DFT results

crystal & symmetry & method & remark & formation energy referenced to the Cm phases of MgCdZn$_2$S$_4$ and MgCdZn$_2$Te$_4$ [meV/atom] \\
\hline
ordered Mg$_{0.25}$Cd$_{0.25}$Zn$_{0.5}$Te$_{0.25}$S$_{0.75}$ & No. 8 & HSE06 & doubtful: it includes the strain energy of another functional's geometry & 38.84 \\